First-principles data

Compound & Symmetry & Case & Functional & Remark & Isotropic hyperfine coupling constant of ¹⁷⁷Hf [MHz] & ¹⁷⁷Hf dipolar HFC A$_{dip}$ (A∥ = A$_{iso}$ + 2A_dip) [MHz] \\
\hline
monoclinic HfO$_2$ & P2$_1$/c & ($\mathrm{Cu_{i}}$–$\mathrm{Ca_{Hf}}$) defect complex, charge +2, spin 1/2, about C1 symmetry, nucleus: Hf with 7 O at 2.07 to 2.18 Å, 2.07 Å from the atom with the most spin & r2SCAN on HSE06 geometries & the isotropic part lacks core polarization & -20.6 & 0.79 \\
ordered Hf$_{0.5}$Zr$_{0.5}$O$_2$ & Pc & ($\mathrm{W_{Hf}}$–$\mathrm{C_{O}}$) defect complex, polar orthorhombic phase, Hf and Zr in alternate (001) planes, charge +1, spin 1/2, on the O site with 2 Hf and 1 Zr at a mean 2.11 Å, about C1 symmetry, nucleus: Hf with 6 O at 2.03 to 2.23 Å and 1 C at 2.36 Å, 2.36 Å from the atom with the most spin & r2SCAN on HSE06 geometries & hardly checked against measurements for such a metal; this charge is never the stable one; the isotropic part lacks core polarization & -13.2 & -0.65 \\
sapphire (Al$_2$O$_3$) & - & ($\mathrm{Va_{O}}$–$\mathrm{Hf_{Al}}$) defect complex, charge 0, spin 1/2, about C1 symmetry, nucleus: Hf with 5 O at 2.02 to 2.34 Å, part of the defect and with the most spin & HSE06 & hardly checked against measurements for such a metal; the orbital term is left out, and may be large; the isotropic part lacks core polarization & 8.40 & -18.9 \\
hafnon (HfSiO$_4$) & - & ($\mathrm{N_{O}}$–$\mathrm{F_{O}}$) defect complex, charge +1, spin 1/2, about Cs symmetry, nucleus: Hf with 6 O at 2.05 to 2.24 Å, 1 N at 2.19 Å and 1 F at 2.61 Å, 2.19 Å from the atom with the most spin & HSE06 & the isotropic part lacks core polarization & -24.1 & -1.29 \\